Calculated properties

Calculations on CsKHg₂Sb₂ (P3̄m1) with r2SCAN+rVV10 yield a calculated energy gap of 0.00 eV.
With r²SCAN, we obtain for SrNi2In3 (Cmcm) a Ni 3d orbital occupancy per atom of 8.9, a mean energy of the filled nickel 3d states measured from the Fermi level of -1.64 eV, an In 5s orbital occupancy per atom of 1.2, a mean energy of the filled indium 5s states measured from the Fermi level of -5.99 eV, an In 5p orbital occupancy per atom of 2.5 and a mean energy of the filled indium 5p states measured from the Fermi level of -2.93 eV.